DFT results

Crystal	Space group	System	Theory	Remark	Result
CrV2WN4	P-6m2	-	r2SCAN	-	density of states within about 0.4 eV of the Fermi level 0.514 states/eV per atom
Fe13Co3	P4/mmm	-	r²SCAN+rVV10	-	magnetic moment 2.5 μB per atom
YbNi2Ge2	I4/mmm	-	HSE06	doubtful: it includes the strain energy of another functional's geometry	formation energy -0.5 eV per atom
Cr2Al3	P4132	-	r2SCAN	-	density of states within about 0.4 eV of the Fermi level 0.716 states/eV per atom
Fe3Pt	I4/mmm	-	PBEsol	without LO-TO splitting	highest zone-center phonon 291 cm⁻¹
SnSi2Ge3C2	Pmm2	-	GFN1-xTB (tight binding)	doubtful: the cell and its end members may not have kept one structure	energy of mixing from SnSi5C2 and SnGe5C2 in the Pmm2 structure -96.21 meV/atom
Ti3InS6 (11-20) surface	R-3	d_slab = 5.8 Å	r2SCAN	-	density of states within about 0.2 eV of the Fermi level 0.598 states/eV per atom
TaMo2C2	C2/m	-	HSE12	-	density of states within about 0.4 eV of the Fermi level 0.349 states/eV per atom
Ag2Nb2Se5S	Amm2	-	PBEsol	-	formation energy -0.6 eV per atom
Cu2HgSnTe4	I-42m	rhenium incorporated on the mercury sublattice, on 1 of 4 sublattice sites	SevenNet-0 (machine-learned potential)	-	substitution energy 1.9 eV
RaSrBr4	R-3m	yttrium incorporated on the strontium sublattice, on 1 of 4 sublattice sites	r2SCAN	-	substitution energy 2.8 eV
Pb2SO4F2 (001) surface	C2/c	d_slab = 12.3 Å	HSE06	-	electron affinity 1.4 eV
HgTl4S2 (100) surface	P-1	d_slab = 3.9 Å	HISS+SOC	doubtful: it includes the strain energy of another functional's geometry	surface energy 0.2 J/m²
Cr3MnGa2	P4mm	-	rev-vdW-DF2	-	density of states within about 0.4 eV of the Fermi level 0.806 states/eV per atom
tin disulfide	R-3m	calcium incorporated on the tin sublattice (site 2 of 2), on 1 of 12 sublattice sites	r²SCAN+D3(BJ)	doubtful: the cell, or its vacuum, may be too small for this result	mean distance from the doped site to its 6 nearest neighbours 2.761 Å
MoRu2Ni2	Fmm2	-	rev-vdW-DF2	-	density of states within about 0.4 eV of the Fermi level 1.251 states/eV per atom
NbVN2 (100) surface	Imm2	d_slab = 7.1 Å	PBEsol	doubtful	largest spin moment on one atom 1.158 μB
Ti3TaAl2N2	P3m1	oxygen incorporated on the nitrogen sublattice (next to 3 Ta and 3 Ti), on 1 of 8 sublattice sites	r²SCAN+D3(BJ)	-	substitution energy -0.7 eV
YMn2B2 (100) surface	I4/mmm	d_slab = 3.4 Å	PBEsol	-	magnetic moment 1.1 μB per atom
HfZr2Rh2NiAl3	Cm	neutral rhodium vacancy, calculated in a cell of 27 atoms	r2SCAN	-	mean outward shift of the defect site's first shell of neighbours -0.010 Å; largest shift of a host atom 0.078 Å
InGaS2	P6_3mc	freestanding sheet, 2-layer	HSE06@PBE	-	calculated band gap 2.3 eV
PtSn2 (010) surface	P2_1/c	d_slab = 6.6 Å	r2SCAN	-	work function 4.3 eV
Sr2AuIn3	Cm	-	PBEsol	-	lowest optical phonon at the zone centre (negative if imaginary) 57.34 cm⁻¹
indium nitride	-	ruthenium incorporated on the indium sublattice, on 1 of 24 sublattice sites	rVV10	-	calculated gap between filled and empty levels 0.000 eV